- TiXe<sub>15</sub>N<sub>16</sub>H<sub>16</sub>O<sub>48</sub>F<sub>32</sub> (space group Cm, #8): r²SCAN+D4 (remark: the magnetic order is undecided) magnetic moment 0.0 μB per atom